Computed values

We ran LAK on N interstitial in a monoclinic HfO2(010) stack sandwiched between TiN(001) electrodes, with 3.7 more O atoms per nm² (at interface 1, 1.7 Å away from the last atomic plane of the electrode, 9.4×10¹³ cm⁻²) (remark: one site in one model; not checked against measurements) and found that its defect formation energy at the electrode Fermi level, referenced to N2 molecules is 1.45 eV. We ran LAK on Al on N's site in a stack of orthorhombic Hf0.5Zr0.5O2 between TiN(111) electrodes (in the electrode's outer plane at interface 1, at a site bonded to 6 Ti, 6.3×10¹³ per cm²) (remark: one site in one model; the defect moves or rebonds away from this site; includes another atom's leaving its site; includes a wider rearrangement of the stack; far spins add noise; not checked against measurements) and found that its formation energy at the electrode's Fermi level (against fcc Al and N2 molecules) is 6.06 eV. When interstitial O in a heterostructure of amorphous ZrO2 between TiN(001) electrodes (interface 1, 3.2 Å on the electrode side, density per area 8.6×10¹³ cm⁻²) is calculated with r2SCAN meta-GGA (remark: one site in one model; not checked against measurements), the defect formation energy at the electrode Fermi level, referenced to O2 molecules is 1.62 eV. We ran LAK on TaN(001)/m-HfO2(001)/TaN(001) stack with an interstitial H (host: monoclinic HfO2, distance from electrode surface plane: 8.6 Å at interface 1, defects per unit area: 7.5×10¹³ cm⁻²) (remark: one site in one model; only one void was searched; not checked against measurements) and found that its defect formation energy at the electrode Fermi level, referenced to H2 molecules is 0.08 eV.